Calculated properties

With DFT (r2SCAN), we obtain for Ga$_{2}$Zn$_{2}$O$_{5}$ [P6$_{3}$/mmc, No. 194] a formation energy from the elements of -1.84 eV/atom.
With r2SCAN+rVV10, we obtain for HgNaAs [Pnma, No. 62] a formation energy from the elements of -0.33 eV/atom.
With r2SCAN+rVV10, we obtain for TiVO$_{7}$N [P2$_{1}$/c, No. 14] a cell volume per atom of 13.1 Å3/atom.
With DFT (r2SCAN), we obtain for the IrMgBa$_{2}$O$_{6}$ (10$\bar{1}$0) surface [P6$_{3}$mc, No. 186] a surface energy σ of 0.84 J/m².